HN(CH3)2* → N(CH3)2* + H* on Si-terminated HfSi(210) (b < c < a) by rev-vdW-DF2 => N-H distance in the transition state (breaking bond) 1.59 Å, magnitude of the transition state's imaginary frequency (rigid slab) 761 cm-1, net Bader charge on the adsorbate in the transition state -0.63 e, zero-point correction to the forward barrier -0.24 eV
rock salt-type AlN:B (16.7% of cations), fully relaxed, single Al40B8N48 SQS by r²SCAN+rVV10 (remark: this method missed its lab check) => energy relative to the wurtzite phase 391.3 meV per formula unit